DFT results

bare W(110) as against amorphous SiO2 with 4.1 × 10¹⁴ OH/cm², initial uptake of MoOCl4 after the inhibitor aniline (100 Pa; a layer with a one-molecule gap in each cell wherever it stays), partial pressure of the precursor: 10 Pa
functional: transition-state theory on rev-vdW-DF2//r²SCAN+rVV10 (no better than guessing on published processes)
remark: this method missed its lab check on sticking probabilities; first steps on ideal surfaces, not a film's selectivity; one patch of a glass that a learned potential made; the slab has a lower form; this approach missed its lab check on selectivity; uptake on W(110) may be too high
log10 uptake rate on W(110) minus log10 uptake rate on SiO2 at 250 °C: 2.3
log10 uptake rate on W(110) minus log10 uptake rate on SiO2 at 400 °C: 2.9
log10 uptake rate on W(110) minus log10 uptake rate on SiO2 at 550 °C: 3.2